Compound, Space group, System, expt., Functional, Remark, Result
ZnCa3O4, Pm-3m, -, -, PBEsol, -, elastic Debye temperature 624.9 K
LiZnSbO4, I-4, -, -, r2SCAN, doubtful: two programs disagree under PBEsol, mean lattice thermal conductivity at 300 K 7.651 W/(m K); lattice thermal conductivity across the c axis at 300 K 5.381 W/(m K); lattice thermal conductivity along the c axis at 300 K 12.19 W/(m K); mean lattice thermal conductivity at 300 K with a single isotope of each element 7.722 W/(m K)
orthorhombic CrB, -, shear strain of +1.2% between the [100] and [010] directions, -, WC, -, density of states within about 0.2 eV of the Fermi level 0.673 states/eV per atom; mean Fermi velocity 3.388 10⁵ m/s
SnCdNa2Se4, I-4, -, -, MACE-MPA-0 (machine-learned potential), -, formation energy -0.76 eV per atom
purple gold (Al2Au), -, under biaxial strain of +2.4% in the (001) plane, -, MN12-SX, -, density of states within about 0.2 eV of the Fermi level 0.275 states/eV per atom; mean Fermi velocity 11.71 10⁵ m/s
Li2GeMoN4, I-4, -, -, SOGGA, doubtful, hole mass (harmonic mean over directions) 1.263 m_e
Ti5TaC3N3, P4mm, -, -, PBEsol, -, bulk modulus 295 GPa
Ag3Te2, P4mm, -, -, PBEsol, -, bulk modulus 55 GPa
3R-WS2, R3m, -, "smallest direct gap = 2.06 eV (3R, 77 K, A exciton transition energy, exciton binding not added)", SCAN, -, calculated smallest direct gap 2.017 eV
RuLa2NaO6, C2/m, -, -, HSEsol, not the ground state, magnetic moment 0.30 μB per atom
CaHgO2, P63/mmc, -, -, MS0, -, volume 17.7 Å³ per atom
Al5InN4P2, R3, -, -, HSE06, -, calculated band gap 2.21 eV
SnPb2MgSe4, P2/m, -, -, BLYP, doubtful, electron effective mass 0.14 electron masses
KIrS2, P3m1, -, -, PBEsol, -, lowest optical phonon at the zone centre (negative if imaginary) 92.56 cm⁻¹
Cu5Si, Cmmm, -, -, SevenNet-0 (machine-learned potential), -, lowest optical phonon at the zone centre (negative if imaginary) 111.5 cm⁻¹
Fr2CdH4, I4/mmm, +5.4% shear strain between [001] and [110], -, HISS, -, lowest optical phonon at the zone centre (negative if imaginary) -205.6 cm⁻¹